## the aqueous cleavage of the Sn-O bond of Sn(OH)3-OSn(OH)3 (a cluster model of SnO2) by H3PO4, 1 further explicit water, etchant at 1 mol/L, a path on which the metal first binds the new group
ωB97M-V/SMD//B3LYP-D4 results
remark: this method missed its lab check; includes the metal's uptake of water; the metal may hold too few waters; forms with a further bridge, which can be much lower, were left out
ΔG(separated reactants → reactant complex) at 25 °C: -23.5 kJ/mol
free-energy difference at 25 °C (first intermediate, with the bond intact and a non-water entering group attached to the metal, minus separated reactants): -76.0 kJ/mol
G_rel of the 2nd TS (H transfer, 25 °C, reference: reactants at infinite separation): -55.2 kJ/mol
Gibbs energy of the 2nd intermediate with respect to the infinitely separated reactants at 25 °C (bond retained, new group other than water coordinated to the metal): -68.6 kJ/mol
relative Gibbs energy of the post-reaction complex (25 °C, separated reactants as zero): -28.7 kJ/mol

## (Ga, Gd)-codoped AlN in the rocksalt structure (16.7% and 16.7% of cation sites, respectively), zero external stress, random alloy modelled by one Al32Ga8Gd8N48 SQS
HSE06 on r²SCAN+rVV10 geometries results
remark: this method missed its lab check; 4f levels left out
calculated band-gap energy (counting any defect levels): 3.45 eV

## monoclinic HfO2 (#14), Mg–F complex (MgHf–FO), charge 0, spin 1/2, on the O site with 3 Hf at a mean 2.08 Å, about C1 symmetry, nucleus: O with 3 Hf at 2.03 to 2.16 Å, 2.88 Å from the atom with the most spin
hybrid DFT (HSE06) results
remark: this charge is never the stable one
¹⁷O HFC principal value A_ii (lowest in magnitude): 0.31 MHz
intermediate-magnitude principal value of the ¹⁷O hyperfine tensor: 0.65 MHz
¹⁷O A-tensor eigenvalue of largest magnitude: -15.4 MHz
core-polarization contribution to the ¹⁷O isotropic hyperfine coupling constant: 4.33 MHz

## added argon atom in amorphous Ta2N, in one cell, at the highest saddle of the easiest endless path, with nearby atoms Ta 2.38, Ta 2.41, Ta 2.42, N 2.52, Ta 2.56, N 2.58, N 2.73 Å away
DFT (r2SCAN) results
remark: a learned potential made the glass; no mode is imaginary here, as the unstable one also moves the host
wavenumber of the lowest of three localised argon modes in a rigid host: 184 cm⁻¹
second-highest of the three vibrational frequencies of Ar in the frozen host: 334 cm⁻¹
ω_max of the three Ar vibrational modes in the frozen-host approximation: 364 cm⁻¹

## indium zinc oxide (amorphous, 5 In per 1 Zn), O atom (bonded to 3 In at 2.02 to 2.04 Å), undefected host, quenched structure no. 7
LAK on r²SCAN geometries results
remark: such values missed their lab check; a learned potential made the glass
¹⁷O quadrupolar coupling constant C_Q: 5.27 MHz

## (010)-oriented monoclinic ZrO2 between two (001)-oriented TiN electrodes with O added at an areal density of 5.5 nm⁻², Zr atom (bonded to 6 O at 2.03 to 2.31 Å and 1 F at 2.14 Å; bonded to the added F; 3.3 Å into the monoclinic ZrO2(010) from the electrode's outer plane) at F on O's site (2.0 Å into the monoclinic ZrO2(010) from the electrode's outer plane) in a stack
r²SCAN ΔSCF results
remark: atoms' shifts narrowly missed their lab check; one small model of the interface; without the defect, a final state screened by an electron from the metal, up to 1 eV under the poorly screened one; a final state screened by an electron from the metal, up to 1 eV under the poorly screened one
Zr 3d binding energy shift with respect to the same atom without the defect: 0.15 eV

## α-cristobalite SiO2(101) with a single-silanol density of 4.9 nm⁻², band of the Si-O stretch of O bonded to Hf and Si (mixed with the Hf-O stretch of O bonded to Hf and Si; one mode per cell) at the reacting site after the step O-SiMe3* + HfCl4 → O-HfCl3* + SiMe3Cl (earlier: SiMe3(NMe2) binds at O-H and loses NMe2 as HNMe2), simulation cell of 1.6 nm²
DFT-PBEsol results
remark: not checked against measurements; the product may have lower forms; rough, from few k-points
infrared intensity per cell, sum of the two in-plane polarizations: 240 km/mol

## atomic N adsorbed on AlN(10-10), with one OH on each top Al and one H on each top N, coverage of 1.08 × 10¹⁴ cm⁻²
RPBE-D3//r²SCAN+rVV10 results
remark: not checked against measurements; the surface is metastable, as it has a lower form; a bond of the surface opens
adsorption energy, negative when adsorption is favourable: -1.88 eV
energy of adsorption from half an isolated N2 molecule: 3.17 eV